At the r2SCAN meta-GGA level, Al1 Ba3 O5 (101) (No. 140) (terminated by O over O and Ba and, on the other side, terminated by O over Ba) shows an average surface energy of 0.64 J/m^2 and an isotropic part of the mean tensile surface stress of 0.3 N/m. At the HSE06 hybrid DFT level, ordered Hg0.5Cd0.5Te (01-18) (No. 160) (terminated by CdTe (out of HgCdTe2) over HgCdTe2, from the bulk band edges) shows an ionisation energy of 5.7 eV. At the r2SCAN with HSE06 band edges level, a Cl_{O} center in H1 In1 O4 Se1 (No. 2) (2i site at (0.35, 0.88, 0.31)) shows a zero-phonon energy for hole capture at a centre of charge 0 of 3.15 eV, a Franck–Condon shift for hole capture at charge 0 of 2.05 eV, a mean energy of the phonons coupled to hole capture by a centre of charge 0 of 40 meV, a lower-bound Huang-Rhys factor for capture of a hole by the defect with charge 0 of 51.0, a ΔE_b (classical, nonradiative hole capture, q = 0) of 0.15 eV and an emission maximum assuming radiative hole capture by a center of charge 0 of 1.09 eV. At the r2SCAN+rVV10 with HSE06 band edges level, a V_{Te} center in Al1 In1 Mg1 Te4 (No. 82) (in the growth environment that most promotes this defect) shows a formation energy for E_F in the middle of the band gap of 2.09 eV. At the r2SCAN with HSE06 band edges level, an As_{S} center in Fe1 P1 S1 (No. 14) (in the growth environment that most promotes this defect) (remark: further charges may be stable) shows a formation energy for E_F in the middle of the band gap of 0.97 eV. At the r2SCAN with HSE06 band edges level, a Tm_{Sr} center in F8 Sc2 Sr1 (No. 12) (remark: further charges may be stable; 4f levels left out) shows a (+/0) thermodynamic transition level above the valence band edge of 7.25 eV and a (+/0) thermodynamic transition level below the conduction band edge of 0.86 eV. At the r2SCAN+rVV10 level, Br3 Cl4 Nb3 S1 (No. 156) shows a calculated energy band gap of 0.9 eV. At the r2SCAN meta-GGA level, a neutral La vacancy in La2MoO6 (I41/acd) (La-rich) shows a formation energy before relaxation of 15.55 eV and a ΔM_tot of 1 Bohr magnetons. At the r2SCAN meta-GGA level, Ga3 Pt5 (110) (No. 65) (terminated by half a plane of Ga over 2 Pt) shows an E_vac − E_F of 4.6 eV. At the r2SCAN with HSE06 band edges level, Al2 Ba1 O7 Sb2 (No. 155) shows an n-type Fermi-level limit below the conduction band edge of 0.67 eV. According to r2SCAN+rVV10, ZnS2O6Cl2 (P-3) has a mean atomic volume of 18 Å³ per atom. According to HSE06 hybrid DFT, a nearest-neighbor Al_{Sc}–V_{O} pair in cubic Sc2O3 (No. 206) (remark: shallow levels aren't counted) has a most positive stable net charge of 2 e and a minimum stable charge of -1 e. According to HSE06 hybrid DFT, a H_{i} center in chalcopyrite CuGaTe2 has a (+/−) thermodynamic transition level above the valence band edge of 0.58 eV and a (+/−) thermodynamic transition level below the conduction band edge of 0.81 eV. At the r2SCAN with HSE06 band edges level, an Al_{Zr} center in F1 O4 P1 Zr1 (No. 15) (remark: further charges may be stable) shows a PL band width W(300 K) for electron capture by the 0 state of 0.91 eV. According to r2SCAN meta-GGA, Al5 Rh2 (10-11) (No. 194) (terminated by Al over 2 Rh) has an E_vac − E_F of 4.5 eV. According to r2SCAN with HSE06 band edges, a S_{As} center in As2 Ir1 Rh1 Ti2 (No. 6) (Wyckoff site 1b, x = 0.12, y = 0.5, z = 0.88, growth conditions minimizing the defect formation energy) (remark: further charges may be stable) has a formation energy for E_F in the middle of the band gap of 1.71 eV.